First-principles data

Q: What does LDA give for a (110) slab of monoclinic CuSbS2 (space group C2/c, No. 15) (slab thickness = 14.7 Å) (remark: doubtful: the gap is so narrow that the bands may be crossed or inverted)?
A: The calculated E_gap is 0.12 eV.
Measurements on CuSbS2 (Pnma) find a band gap of 1.5 eV (direct, p-type).

Q: What does LDA give for a (010) slab of orthorhombic ordered AlAs0.5Sb0.5 (space group Pmc21, No. 26) (slab thickness = 7.2 Å)?
A: The valence band maximum below the vacuum level is 4.96 eV.

Task: estimate the r2SCAN result for a (100) slab of tetragonal Na3CoO2 (space group P42/mnm, No. 136) (slab thickness = 9.3 Å).
Answer: conduction band minimum below the vacuum level 1.66 eV

Q: What does PET-MAD-S 1.6 (machine-learned potential) give for cubic Zr2MoRh (space group Fm-3m, No. 225) (remark: without LO-TO splitting)?
A: The highest Γ-point phonon frequency is 186 cm⁻¹.